- a shorted capacitor of wurtzite Al0.67Sc0.33N (0001) between Mo(110) electrodes, 8 cation planes thick, ordered alloy with zigzag chains of the rarer cation, bcc Mo strained to fit the film, single domain, with Y in place of all the outermost cations at its top interface, polarized away from the top interface: TASK on r²SCAN+rVV10 geometries (remark: the same calculation in HSE06 missed its lab check; carriers spilled into the film in r2SCAN+rVV10, so barriers and fields reflect a pinned band edge, not the interface) electron Schottky barrier height with polarization pointing away from the interface -0.39 eV, conduction-band offset from the electrode Fermi level (P toward the interface) 1.94 eV, depth of the valence-band maximum below the electrode Fermi level (P away from the interface) 4.43 eV, p-type SBH (polarization into the interface) 2.10 eV